DFT results

| Formula | Symmetry | System | Functional | Specific surface energy [J/m^2] | experimental value |
|---|---|---|---|---|---|
| (10-10) D024 TiPd3 surface | - | - | DFT (r2SCAN) | 1.9 | - |
| Fe3Co | P4/mmm | (110) surface | DFT (r2SCAN) | 2.8 | - |
| (211) bcc iron surface | - | - | DFT (r2SCAN) | 2.6 | Fe (Im-3m): mean surface energy = 2.1 J/m² (generally measured just below the melting point) |
| (11-20) 15R-zinc sulfide surface | R3m | - | r2SCAN+rVV10 | 0.7 | - |
| (001) Li1 O2 Ti1 surface | I41/amd | - | DFT (r2SCAN) | 1.0 | - |
| (110) α-strontium metasilicate surface | C2/c | - | DFT (r2SCAN) | 0.9 | - |
| NiCd3 | P42/mnm | (112) surface, no spin | DFT (r2SCAN) | 1.0 | - |
| (021) Au1 In5 Sr2 surface | Cmcm | - | DFT (r2SCAN) | 0.6 | - |